First-principles data

formula & space group & case & functional & remark & result \\
\hline
Ag$_{2}$Rb$_{2}$Se$_{4}$Ti & C222 & at the lattice parameters of K$_{2}$Ag$_{2}$TiSe$_{4}$ & GGA-PBEsol & - & lowest optical phonon at the zone centre (negative if imaginary) 36.22 cm⁻¹; mean electronic relative permittivity 6.006; long-wavelength refractive index (mean over directions) 2.451 \\
BCaNi$_{3}$ & P4mm & at the lattice parameters of CaPt$_{3}$B & SevenNet-l3i5 (machine-learned potential) & doubtful: a control may not isolate what it is meant to, or may not be quite as described & lowest optical phonon at the zone centre (negative if imaginary) 49.24 cm⁻¹ \\
AlGa$_{4}$InSb$_{6}$ & P3m1 & -4.5% [11$\bar{2}$0] uniaxial strain & SOGGA & - & lowest optical phonon at the zone centre (negative if imaginary) 24.14 cm⁻¹ \\
HgMg$_{2}$Se$_{5}$Zn$_{2}$ & I$\bar{4}$m2 & under 1.5 GPa pressure & r²SCAN & - & lowest optical phonon at the zone centre (negative if imaginary) 23.54 cm⁻¹; mean electronic relative permittivity 6.028; long-wavelength refractive index (mean over directions) 2.455 \\
Si$_{8}$TaW$_{3}$ & Pmmm & - & MACE-MPA-0 (machine-learned potential) & - & lowest optical phonon at the zone centre (negative if imaginary) 112.1 cm⁻¹ \\
CaGeIn & P3m1 & - & PET-OMAD-S (machine-learned potential) & - & lowest optical phonon at the zone centre (negative if imaginary) 110.8 cm⁻¹ \\
Ca$_{3}$Ga$_{2}$O$_{6}$ & I4/mmm & - & MACE-MPA-0 (machine-learned potential) & - & lowest optical phonon at the zone centre (negative if imaginary) 70.25 cm⁻¹ \\
Hg$_{5}$S$_{4}$Te & R3m & - & GGA-PBEsol & - & lowest optical phonon at the zone centre (negative if imaginary) 13.67 cm⁻¹ \\
Cr$_{5}$Ti & C2/m & - & HSEsol & - & lowest optical phonon at the zone centre (negative if imaginary) 204.0 cm⁻¹ \\
MoTa2W3 & P-3m1 & - & GGA-PBEsol & - & lowest optical phonon at the zone centre (negative if imaginary) 143.9 cm⁻¹; resistivity from phonons at 300 K (in the basal plane) 3.934 μΩ cm; resistivity from phonons at 300 K (along c) 3.862 μΩ cm; electron-phonon coupling constant λ 0.195; electrons' mean free path at 300 K 22.87 nm \\
LaP$_{2}$RhRu & I$\bar{4}$m2 & - & SevenNet-l3i5 (machine-learned potential) & - & lowest optical phonon at the zone centre (negative if imaginary) 53.83 cm⁻¹ \\
rhombohedral Ba$_{2}$BiO$_{6}$Sb & - & - & r²SCAN & - & lowest optical phonon at the zone centre (negative if imaginary) 24.36 cm⁻¹; mean electronic relative permittivity 4.901; long-wavelength refractive index (mean over directions) 2.214; birefringence (extraordinary less ordinary index) -0.032 \\
AgCl$_{4}$Cs$_{5}$ & I4/mmm & -0.8% [001] uniaxial strain & GGA-PBEsol & - & lowest optical phonon at the zone centre (negative if imaginary) 15.06 cm⁻¹ \\
Al$_{2}$MnV & F$\bar{4}$3m & -2% [110] uniaxial strain & HSE & - & lowest optical phonon at the zone centre (negative if imaginary) 166.7 cm⁻¹ \\
Ga3AlN3P & P3m1 & - & GGA-PBEsol & - & lowest optical phonon at the zone centre (negative if imaginary) 80.94 cm⁻¹ \\
L12 FePt$_{3}$ & Pm$\bar{3}$m & +1.5% [110] uniaxial strain & MACE-MPA-0 (machine-learned potential) & not the ground state & lowest optical phonon at the zone centre (negative if imaginary) 110.4 cm⁻¹ \\
V4FeW3 & Im-3m & - & r²SCAN & - & lowest optical phonon at the zone centre (negative if imaginary) 140.8 cm⁻¹ \\
Pd$_{2}$SnTi & P4/mmm & - & GGA-PBEsol & - & lowest optical phonon at the zone centre (negative if imaginary) 90.38 cm⁻¹ \\
HgNbRh$_{2}$ & I4/mmm & - & HSE & - & lowest optical phonon at the zone centre (negative if imaginary) 96.20 cm⁻¹ \\
Ag$_{3}$LiSe$_{4}$Zr & P$\bar{4}$3m & - & r²SCAN & - & lowest optical phonon at the zone centre (negative if imaginary) 32.77 cm⁻¹; mean electronic relative permittivity 5.625; long-wavelength refractive index (mean over directions) 2.372; birefringence (extraordinary less ordinary index) 0.000 \\
MgScGa & P63/mmc & - & GGA-PBEsol & - & lowest optical phonon at the zone centre (negative if imaginary) 97.94 cm⁻¹ \\
cubic antiperovskite Ca$_{3}$GeO & - & under 4 GPa pressure & BLYP & doubtful & lowest optical phonon at the zone centre (negative if imaginary) 98.24 cm⁻¹ \\
GeBi2Se4 & R-3m & at 1 GPa & r²SCAN+rVV10 & - & lowest optical phonon at the zone centre (negative if imaginary) 32.95 cm⁻¹ \\
Co$_{3}$Ni$_{2}$Pd & P$\bar{6}$m2 & (11$\bar{2}$0)-plane biaxial strain: -1.5%, cell clamped out of plane & r²SCAN & - & lowest optical phonon at the zone centre (negative if imaginary) 68.91 cm⁻¹ \\
MgPbSn$_{2}$Te$_{4}$ & P2/m & - & PET-MAD-S 1.6 (machine-learned potential) & - & lowest optical phonon at the zone centre (negative if imaginary) 28.07 cm⁻¹ \\
infinite-layer CuO$_{2}$Sr & P4/mmm & - & GGA-PBEsol & - & lowest optical phonon at the zone centre (negative if imaginary) 147.1 cm⁻¹ \\
AlOSc$_{2}$ & P6$_{3}$/mmc & - & GGA-PBEsol & - & lowest optical phonon at the zone centre (negative if imaginary) 91.20 cm⁻¹; resistivity from phonons at 300 K (in the basal plane) 13.29 μΩ cm; resistivity from phonons at 300 K (along c) 58.00 μΩ cm; electron-phonon coupling constant λ 0.218; electrons' mean free path at 300 K 10.30 nm \\
Ag$_{2}$AuMg$_{3}$Pd$_{6}$ & C2/m & -0.8% equibiaxial strain in (001) & GGA-PBEsol & - & lowest optical phonon at the zone centre (negative if imaginary) 56.35 cm⁻¹ \\
FeB-type HfSi & - & under 5 GPa pressure & GGA-PBEsol & - & lowest optical phonon at the zone centre (negative if imaginary) 117.8 cm⁻¹ \\
BaSi$_{2}$ & P4$_{3}$32 & (001)-plane biaxial strain: +2.4%, cell clamped out of plane & PET-OMat-S (machine-learned potential) & - & lowest optical phonon at the zone centre (negative if imaginary) 49.15 cm⁻¹ \\
Co$_{4}$FeMn & P6/mmm & -2.4% [0001] uniaxial strain & GGA-PBEsol & doubtful & lowest optical phonon at the zone centre (negative if imaginary) 88.98 cm⁻¹ \\
GeSi4C5 & R3m & - & r²SCAN & - & lowest optical phonon at the zone centre (negative if imaginary) 138.1 cm⁻¹; mean lattice thermal conductivity at 300 K 216.6 W/(m K); lattice thermal conductivity across the c axis at 300 K 268.4 W/(m K); mean lattice thermal conductivity at 300 K with a single isotope of each element 278.9 W/(m K) \\